Crystal, Symmetry, Method, Result
orthorhombic perovskite lanthanum scandate, -, "a learned potential, on slabs that it relaxed and DFT didn't", "area-weighted surface energy of the Wulff shape (MLIP-relaxed slabs, no DFT relaxation) 1.52 J/m^2; Wulff area fraction of the main facet family from slabs relaxed with a machine-learning potential but not with DFT 58 %; Wulff shape flatness (MLIP-relaxed slabs, no DFT relaxation) 1.02; elongation of the equilibrium crystal shape from slabs relaxed with a machine-learned potential rather than DFT 1.02; sphericity Ψ of the Wulff construction from slabs optimized with a machine-learned interatomic potential and not with DFT 0.93"
Al31N32Sc, P-43m, r²SCAN, shear modulus of elasticity 126 GPa; Young's modulus 313 GPa